According to DFT (LDA), CsCl-type CdTm has a net magnetization of 0.61 Bohr magnetons per atom.